Formula  Case  Method  Remark  Quadrupole coupling C_Q of ¹⁷O [MHz]  Field-gradient asymmetry η
a-InGaZnO4 at a low density of 5.53 g/cm³  O atom (neighbours Ga at 1.82 Å (which has 4 O), Zn at 1.94 Å (4 O), In at 2.13 Å (4 O); 2.93 Å from the defect) at an O vacancy holding one H (charge -1; as H on metal; the missing O was bonded to 1 In and 2 Ga; nearest metals Ga at 1.6 Å, In at 2.1 Å, Ga at 2.5 Å, Zn at 3.4 Å and In at 3.5 Å)  LAK on r2SCAN geometries  such values missed their lab check; a learned potential made the glass; metals trap two of the electrons, and in HSE06 such forms are almost never as stable as charge +1; includes a lasting rearrangement of the glass  5.39  0.41